First-principles data

Within PBEsol, an α-In2Se3-type monolayer of Al2Te3 (uniform polarization reversal at fixed lattice) (remark: not checked against measurements; the gap closes away from the polar form, so it's sensitive to the k-mesh) is found to have a switching barrier of 66.97 meV per 5-atom cell.
an α-In₂Se₃-structured Ga₂Se₃ single layer (-1% isotropic in-plane strain, all dipoles reversed in unison, cell fixed along the path) was studied in PBEsol (remark: not checked against measurements; the gap closes away from the polar form, so it's sensitive to the k-mesh), where its switching barrier equals 92.69 meV per 5-atom cell.
Within PBEsol, a monolayer of Al₂Se₂Te adopting the α-In₂Se₃ structure, layer sequence Te–Al–Se–Al–Se from top to bottom (polar structure (tetrahedral metal below), homogeneous polarization reversal with the lattice held fixed) (remark: not checked against measurements; the gap closes away from the polar form, so it's sensitive to the k-mesh) is found to have a polarisation switching barrier measured from the polar form of 161.47 meV per 5-atom cell and a polarization switching barrier from the reversed state back to the polar state of 82.46 meV per 5-atom cell.